Computed values

Crystal	Symmetry	Functional	Result
Ti6Pd5Pt	Immm	DFT (r2SCAN)	electric field gradient V_zz at Pt -7.60 ×10²¹ V/m²; asymmetry parameter of the electric field gradient at Pt 0.05
IrCa3Ba	No. 194	DFT (r2SCAN)	electric field gradient V_zz at Ir -20.9 ×10²¹ V/m²; asymmetry parameter of the electric field gradient at Ir 0.00; magnitude of C_Q(Ir) 412 MHz; highest pure quadrupole resonance frequency of iridium 206 MHz
Pt3RhCa2Ge4	No. 115	DFT (r2SCAN)	electric field gradient V_zz at Rh -1.45 ×10²¹ V/m²
Hg(IO3)2	P21	r²SCAN+rVV10	electric field gradient V_zz at Hg -20.4 ×10²¹ V/m²; asymmetry parameter of the electric field gradient at Hg 0.52; magnitude of C_Q(Hg) 191 MHz; highest pure quadrupole resonance frequency of mercury 99.4 MHz